Computed values

1. KScTe2 (R-3m): LDA ΔHf -1.29 eV/atom
2. ordered InP0.5Sb0.5 (R-3m): r2SCAN ΔHf -0.06 eV/atom
3. TiSiC2 (R3m): r2SCAN (remark: doubtful: it includes the strain energy of another functional's geometry) ΔHf -0.21 eV/atom
4. ordered Hf0.25Ti0.75N (P-6m2): PET-MAD-S 1.6 (machine-learned potential) ΔHf -1.89 eV/atom
5. CdAuSn (P63/mmc): r²SCAN+rVV10 ΔHf 0.00 eV/atom
6. boron phosphide (BP) (P6_3/mmc): PBEsol+D3(BJ) ΔHf 0.63 eV/atom; vs experiment: BP (phase not stated): formation enthalpy = -0.598 eV/atom (298 K, crystalline, fluorine bomb calorimetry)
7. Sr2AsBr (R-3m): PBEsol ΔHf -1.64 eV/atom
8. tetragonal hafnium dihydride: r2SCAN ΔHf -0.54 eV/atom; vs experiment: formation enthalpy = -133 kJ/mol (298 K)